4H-SiC (P63mc), N on C's site next to interstitial F, 4H polytype, charge +1, spin 1/2, on the quasi-cubic site of C, about Cs symmetry, nucleus: C with 4 Si at 1.87 to 1.91 Å, 2.55 Å from the atom with the most spin, mean of 2 alike / r²SCAN on HSE06 geometries (remark: this charge is never the stable one; in a test radical the isotropic part was over 25% off the all-electron value) / ¹³C isotropic hyperfine parameter a_iso: 27.9 MHz / anisotropic ¹³C HFC A_aniso (A∥ = A_iso + 2A_aniso): 8.59 MHz